Computed values

Task: estimate the one-shot HSE06 on r2SCAN+rVV10 orbitals and geometries result for anatase TiO2 (110) (bulk I41/amd, free-standing slab, 18 cation layers) (unpassivated) (remark: not checked against measurements; these methods wrongly put other TiO2 phases below rutile).
Answer: energy above the bulk P42/mnm rutile phase 124.9 meV per cation and excess energy of the underlying bulk polymorph over bulk rutile (P42/mnm) -90.5 meV per cation